{"compound": "Zr2Si2TeSe", "space_group": "P4mm", "system": "(110)-plane biaxial strain: -2%", "method": "mBEEF", "remark": "doubtful: it relaxed to a cell whose proportions differ from the given one's by over 8%", "density of electronic states g(E) within roughly 0.2 eV on either side of the Fermi level [states/eV per atom]": 0.239, "E_strained − E_unstrained [meV per atom]": 5.821, "average of the two in-plane principal stresses (tension taken as positive) [GPa]": -2.113}
{"compound": "Al2S2Te", "space_group": "I4_1md", "method": "PET-MAD-S 1.6 (machine-learned potential)", "formation energy per atom [eV/atom]": -1.07}